Computed values

r²SCAN gives an O vacancy in amorphous InGaZnO4 (cooled at 3 K/ps) (mean over O sites bonded to 3 Ga) (remark: a learned potential made the glass; not checked against measurements) an energy relative to the average O site (charge +2) of 0.35 eV.